According to r2SCAN with a full core hole, an O atom (neighbours Ga at 1.94 Å (which has 5 O), In at 2.28 Å (6 O), In at 2.33 Å (5 O), Zn at 2.34 Å (5 O), In at 2.43 Å (6 O)) in InGaZnO₄ in the amorphous phase (defect-free quenched configuration #6, spectral broadening 1 eV, measured ZnO peak used as the energy calibration standard) (remark: not checked against measurements; a learned potential made the glass) has a σ_peak (O K-edge absorption, 1st of 3 peaks) of 1.00 Mb, a peak absorption cross section at the oxygen K edge (2nd peak out of 3) of 0.97 Mb and an oxygen K-edge X-ray absorption cross section at peak 3 of 3 of 0.97 Mb.

At the LAK on r2SCAN geometries level, an O atom (bonded to 2 Ga and 1 Zn; 2.72 Å from the defect) at an O vacancy holding two H (charge +2; as one H on metal and a hydroxyl; the missing O was bonded to 2 Ga and 1 Zn; nearest metals Ga at 1.7 Å, Ga at 2.1 Å, Zn at 2.2 Å, Zn at 3.3 Å and Zn at 3.5 Å) in amorphous Ga-Zn-O with Ga:Zn = 1:1 (remark: such values missed their lab check; a learned potential made the glass) shows a ¹⁷O quadrupole coupling constant (C_Q) of 4.57 MHz.